ZrSe₂ (zirconium diselenide) (P2₁/m, monoclinic) by MS0 → volume 23.8 Å³ per atom
NbMoN (P4/nmm), +1% biaxial strain in the (001) plane by BLYP → volume 13.3 Å³ per atom